First-principles data

When triclinic tungsten trichloride [P1, #1] (at 300 K) is calculated with r2SCAN+U+rVV10, the 100 × F_cubic/F_harmonic at classical thermal displacements is 16, the percent 4-phonon contribution to τ⁻¹ of heat-carrying phonons is 14 and the percentage of lattice thermal conductivity from wave-like tunnelling is 9.
When orthorhombic PtK2Se2 [Immm, #71] is calculated with r2SCAN and r2SCAN+rVV10, the ε_s is 9.
When tetragonal yttrium(III) phosphate is calculated with r2SCAN, the specific isochoric heat capacity c_v at T = 298 K is 0.535 J/(g K).
When orthorhombic Zn2MgS3 [Cmc21, #36] is calculated with r2SCAN, the calculated E_g (direct) is 3.25 eV.
When electrons in Ba2OBr2 [Ibam] is calculated with r2SCAN+SOC, the 300 K Seebeck coefficient when doped to 1e+18 carriers per cubic centimeter is -427 μV K⁻¹, the 300 K Seebeck coefficient when doped to 1e+19 carriers per cubic centimeter is -234 μV K⁻¹ and the 300 K Seebeck coefficient when doped to 1e+20 carriers per cubic centimeter is -80 μV K⁻¹.
We ran HSE06+SOC on holes in the valence band of monoclinic AsSe2 [C2, #5] and found that its peak thermoelectric power factor per relaxation time at 300 K is 11 ×10¹⁰ W/(m K² s), its peak thermoelectric power factor per relaxation time at 600 K is 27 ×10¹⁰ W/(m K² s) and its peak thermoelectric power factor per relaxation time at 900 K is 43 ×10¹⁰ W/(m K² s).
When holes in the valence band of alpha-potassium octahydridotriborate is calculated with r2SCAN+SOC, the peak thermoelectric power factor per relaxation time at 300 K is 14 ×10¹⁰ W/(m K² s), the peak thermoelectric power factor per relaxation time at 600 K is 25 ×10¹⁰ W/(m K² s) and the peak thermoelectric power factor per relaxation time at 900 K is 28 ×10¹⁰ W/(m K² s).
When zirconium thallium carbide MAX phase is calculated with r2SCAN, the root-mean-square displacement of Zr along one axis at 0 K is 0.033 Å, the root-mean-square displacement of Tl along one axis at 0 K is 0.034 Å and the root-mean-square displacement of C along one axis at 0 K is 0.054 Å.
We ran r2SCAN on La4O4S3 [Amm2] (at 600 K) and found that its median speed of heat-carrying phonons along the highest-κ direction is 1.9 km s⁻¹ and its median lifetime of heat-carrying phonons along the direction of highest thermal conductivity is 4.4 ps.
When electrons in Al5P3Se3 [Pmm2] is calculated with r2SCAN+SOC, the 300 K Seebeck coefficient when doped to 1e+18 carriers per cubic centimeter is -392 μV K⁻¹, the 300 K Seebeck coefficient when doped to 1e+19 carriers per cubic centimeter is -210 μV K⁻¹, the 300 K Seebeck coefficient when doped to 1e+20 carriers per cubic centimeter is -89 μV K⁻¹ and the 300 K Seebeck coefficient when doped to 1e+21 carriers per cubic centimeter is -28 μV K⁻¹.
When Sc2Se3 [R-3] is calculated with r2SCAN+SOC (remark: The undoped crystal's own electrons and holes change the coefficient by 10 μV/K or more up to 10¹⁸ per cm³ at 900 K, and the second set's often at heavier doping and lower temperature too. Those values hang on the gap, and on giving electrons and holes the same relaxation time. r2SCAN usually makes a gap too narrow. HSE06 gives these bands a gap of 1.68 eV), the intrinsic carrier conc. (T = 600 K) is 2.1e+15 cm⁻³ and the intrinsic carrier conc. (T = 900 K) is 1.7e+17 cm⁻³.
We ran r2SCAN on monoclinic Sr2PO4I [P21/c, #14] and found that its electron Fröhlich coupling constant is 3.07, its conduction-band polaron binding energy is 100 meV, its effective mass of the electron polaron is 0.79 m_e, its hole Fröhlich coupling constant is 7.38 and its average LO phonon energy is 31 meV.
We ran r2SCAN on monoclinic Ru2Ag3LiO6 [C2/m, #12] and found that its phonon band center is 321 cm^-1, its Debye temperature θ_D from the average phonon frequency is 616 K, its width of the largest phonon bandgap is 26 cm^-1, its zero-point energy (ZPE) is 59.7 meV per atom and its specific isochoric heat capacity c_v at T = 298 K is 0.379 J/(g K).
We ran r2SCAN+rVV10 on orthorhombic Sr5P4 [Cmce, #64] and found that its root-mean-square displacement of Sr along one axis at 0 K is 0.044 Å and its root-mean-square displacement of P along one axis at 0 K is 0.055 Å.
When tetragonal HgCu2SiS4 [I-42m, #121] is calculated with r2SCAN, the CBM shift per unit temperature at 300 K excluding lattice expansion is -0.04 meV/K, the ZPR_c at fixed lattice constants is -26 meV and the electron–phonon renormalisation of the conduction band minimum at 300 K with fixed lattice parameters is -31 meV.
When tetragonal K3O3N [I4cm, #108] is calculated with r2SCAN, the average high-frequency dielectric constant ε_∞ is 5.19.